* (001) TiGeO4 surface [P2_1/c, no. 14], 7.4 Å film: r2SCAN meta-GGA surface energy γ 1.41 J/m²
* (100) CaPtZnAl2 surface [I4mm, no. 107], 12.4 Å film: SevenNet-l3i5 (machine-learned potential) surface energy γ 0.94 J/m²
* Ag2GeTe3 [Cmc21], (110) surface, 13.2 Å film: HSE06 hybrid DFT surface energy γ 0.18 J/m²
* Sc3AuGa2 [P4/mmm], (110) surface, 7.2 Å film: HSE06 hybrid DFT (remark: doubtful: it includes the strain energy of another functional's geometry) surface energy γ 1.21 J/m²
* (100) Fe2P surface [Pnma, no. 62], 11.0 Å film: rMS-RPBEl (remark: doubtful: it includes the strain energy of another functional's geometry) surface energy γ 1.86 J/m²
* (100) SrTe2 surface [I4/mcm, no. 140], 6.9 Å film: WC (remark: doubtful: it includes the strain energy of another functional's geometry) surface energy γ 0.45 J/m²
* Zr2Al3 [Fdd2], (100) surface, 11.9 Å film: EAM (force field) surface energy γ 1.05 J/m²
* (101) CrCo5Ga4 surface [P4/mmm, no. 123], 8.3 Å film: PET-OMat-S (machine-learned potential) surface energy γ 2.23 J/m²
* Ga4BAs3Sb2 [R3m], (11-20) surface, 4.0 Å film: MACE-MPA-0 (machine-learned potential) surface energy γ 0.45 J/m²
* (010) Zr4Co surface [Ibam, no. 72], 6.3 Å film: DFT (PBEsol) surface energy γ 1.58 J/m²
* (100) Pd8Al2Sb surface [C2/m, no. 12], 6.6 Å film: SevenNet-l3i5 (machine-learned potential) surface energy γ 1.57 J/m²
* (010) WCrO4 surface [Cmmm, no. 65], 13.4 Å film: DFT (PBEsol) (remark: not the ground state) surface energy γ 0.87 J/m²
* BaScAuTe3 [Cmcm], (110) surface, 12.5 Å film: HSE06 hybrid DFT (remark: doubtful: it includes the strain energy of another functional's geometry) surface energy γ 0.33 J/m²
* (100) Cd4SnSe5 surface [I4/mmm, no. 139], 8.1 Å film: PET-OMat-S (machine-learned potential) surface energy γ 0.15 J/m²
* Sc3Cu [Immm], (010) surface, 9.5 Å film: rVV10 (remark: doubtful: it includes the strain energy of another functional's geometry) surface energy γ 1.27 J/m²
* (100) Rb5Cl4I surface [C2/m, no. 12], 13.6 Å film: HSE06 hybrid DFT surface energy γ 0.22 J/m²
* (100) Rb2VF2Br4 surface [I4/mmm, no. 139], 11.2 Å film: r2SCAN meta-GGA surface energy γ 0.14 J/m²
* (010) BaN6 surface [P2_1/m, no. 11], 10.8 Å film: rev-vdW-DF2 (remark: doubtful: it includes the strain energy of another functional's geometry) surface energy γ 0.42 J/m²
* BaPd8P2 [C2/m], (001) surface, 22.5 Å film: DFT (PBEsol) surface energy γ 1.38 J/m²
* (001) ScNbB3 surface [Cmcm, no. 63], 6.2 Å film: r²SCAN+D3(BJ) (remark: doubtful: it includes the strain energy of another functional's geometry) surface energy γ 3.72 J/m²
* (110) TiRh5Ga4 surface [P4/mmm, no. 123], 8.3 Å film: HSE12s (remark: doubtful: it includes the strain energy of another functional's geometry) surface energy γ 1.70 J/m²
* (001) Co2Pt4Ni3 surface [C2/m, no. 12], 12.8 Å film: HSE06 hybrid DFT (remark: doubtful: it includes the strain energy of another functional's geometry) surface energy γ 1.13 J/m²
* (010) Nb5TiC6 surface [C2/m, no. 12], 4.7 Å film: HSE06 hybrid DFT (remark: doubtful: it includes the strain energy of another functional's geometry) surface energy γ 3.68 J/m²
* (101) ScCuOS surface [P4/nmm, no. 129], 9.9 Å film: r²SCAN-L (remark: doubtful: it includes the strain energy of another functional's geometry) surface energy γ 0.31 J/m²